Simulation summary

## Hf2ZrSiO8 (Amm2)
PBEsol results
volume: 10.6 Å³/atom

## metallic rhodium (Fm-3m)
PBE results
density: 12.15 g/cm³
mean distance to the nearest neighbour: 2.710 Å
lattice constant a: 3.832 Å
mean distance from the Rh site to its 12 nearest neighbours: 2.710 Å
experiment: density = 12.4 g/cm³ (cubic), a = 3.803 Å (fcc, 298 K)